DFT results

| crystal | space group | system | functional | remark | result |
|---|---|---|---|---|---|
| Pt2Al3 | P-3m1 | - | PET-OMat-S (machine-learned potential) | - | atomic volume 16.3 Å³/atom |
| InGa3As2Sb2 | P3m1 | Be substituting for Ga (site 3 of 3), under +1.6% of biaxial strain in the (0001) plane, 1 in 12 | r2SCAN | doubtful | ΔE_sub 0.98 eV |
| orthorhombic disilicon dinitride oxide | Cmc2_1 | (010) face, 11.1 Å thick | PBE | - | conduction band minimum below the vacuum level 3.46 eV |
| tetragonal BaSrHfTiO6 | I-4 | - | PBEsol | doubtful | hole effective mass (harmonic mean over directions) 1.283 m0 |
| HfFeSi | Pnma | (010) surface, 3.9 Å film | PBEsol | doubtful | WF 4.30 eV |
| monoclinic In4AlAs5 | Cm | neutral arsenic antisite on the indium site (site 3 of 4), cell size N_atoms = 30 | PBE | - | average outward displacement of the defect's nearest neighbors -0.029 angstrom; maximum atomic displacement in the host lattice 0.036 angstrom |
| monoclinic Hf2ZrS5Se | Cm | two-dimensional crystal, 1L | PET-OMat-S+D3(BJ) (machine-learned potential) | - | cleavage energy Ecl 0.41 J/m² |
| orthorhombic zinc monoantimonide | - | (001) face, 4.0 Å thick | HSE06@PBE | - | conduction band minimum below the vacuum level 3.54 eV |
| trigonal lanthanum yttrium oxide | P3m1 | (11-20) face, 3.8 Å thick | SevenNet-0 (machine-learned potential) | - | surface energy σ 0.87 J/m² |
| orthorhombic BaSrZrTiO6 | Pmmm | - | LDA | - | theoretical band-gap energy 2.32 eV |
| monoclinic Sb4S3Te3 | Cm | two-dimensional crystal, 1L | rev-vdW-DF2 | doubtful | conduction band minimum below the vacuum level 5.10 eV |
| tetragonal PbSn4Se5 | I4/mmm | (110) face, 9.0 Å thick | r2SCAN | - | surface energy σ 0.21 J/m² |
| orthorhombic Cs2Au2Br3Cl3 | Fmm2 | (110) face, 8.0 Å thick | PBE | doubtful: the k-mesh, or the interpolation on it, may be too coarse | ionization potential 6.48 eV |
| indium | - | slab model of the (001) surface, roughly 14 Å in thickness, outermost In sites occupied by Au | PBE | - | mean distance to the closest neighbouring atom 3.038 angstrom; thickness excluding van der Waals radii 10.21 angstrom; shortest interatomic distance between a substituted site and the remainder of the film 2.838 angstrom |
| B3 beryllium telluride | - | substitutional bismuth on the tellurium site, 1 of 16 replaced | r2SCAN | - | a-axis lattice constant 5.667 angstrom; average nearest-neighbor distance at the 4-coordinate dopant site 2.485 angstrom; ΔV_atom/V_atom 0.224 % |
| delafossite silver indium oxide | R-3m | (11-20) face, 9.8 Å thick | PET-OMat-S (machine-learned potential) | - | surface energy σ 0.80 J/m² |
| β-silicon nitride | P6_3/m | (0001) face, 4.4 Å thick | rev-vdW-DF2 | - | ionization potential 5.97 eV |
| trigonal barium hafnium sulfide | P3m1 | (11-20) face, 4.4 Å thick | PBE0@PBE | - | theoretical direct gap Eg,dir 4.728 eV |
| rhombohedral GaAl4P5 | R3m | (11-20) face, 7.8 Å thick | PBE+D3(BJ) | - | conduction band minimum below the vacuum level 4.36 eV |
| tetragonal PbSi2Ge3 | I-4m2 | - | PET-OMAD-S (machine-learned potential) | - | atomic volume 24.3 Å³/atom |
| BaTaS3 | P63/mmc | - | PBE | doubtful: it includes the strain energy of another functional's geometry | enthalpy of formation -1.62 eV/atom |
| monoclinic hafnium diselenide | P2_1/c | (001) face, 13.2 Å thick | PBEsol | doubtful: it includes the strain energy of another functional's geometry | surface energy σ 0.67 J/m² |
| tetragonal Ta2RuCo | P4/mmm | (110) face, 4.3 Å thick | r2SCAN | doubtful: it includes the strain energy of another functional's geometry | surface energy σ 2.51 J/m² |
| Pd | Fm-3m | neutral H interstitial, 27-atom cell | PBEsol | doubtful | DOS near EF (about ±0.4 eV) 1.478 states/eV per atom |